First-principles data

Within PBEsol, Hf4TiV (Amm2) is found to have a magnetic moment of 0.31 Bohr magnetons per atom. VPtSe4 (C2/m) was studied in MS2, where its density of electronic states g(E) within roughly 0.2 eV on either side of the Fermi level equals 0.445 states/eV per atom, its spin polarisation in the vicinity of the Fermi level equals 52.72 % and its largest on-site spin moment equals 1.536 μ_B.